Simulation summary

Cu2ZnSnSe2S2 (No. 31) | LAK (remark: doubtful: it includes the strain energy of another functional's geometry) | mixing energy relative to Cu2ZnSnS4 and Cu2ZnSnSe4 in the Pmn21 structure 9.726 meV/atom